1. CoCl2 on the (0001) surface of cobalt: optB88-vdW//rev-vdW-DF2 (remark: the same calculation in rev-vdW-DF2 missed its lab check on binding energies) ΔG of adsorption at 200 °C and a pressure of 10 Pa, harmonic adsorbate model -2.01 eV, ΔG of adsorption at 300 °C and a pressure of 10 Pa, harmonic adsorbate model -1.75 eV, ΔG of adsorption at 400 °C and a pressure of 10 Pa, harmonic adsorbate model -1.49 eV
2. W-doped polar orthorhombic (Pca2_1) Hf0.5Zr0.5O2 with W on 12.5% of the cation sites and compensating vacancies on 6.25% of the cation sites, zero stress, single Zr14Hf12W4O64 SQS, single domain, axis 1 ∥ long axis, axis 3 ∥ P (fluorite reference): GGA-PBEsol (remark: not checked against measurements; the polar phase is strongly distorted; functionals disagree widely) piezoelectric tensor element e33 -0.94 C m⁻²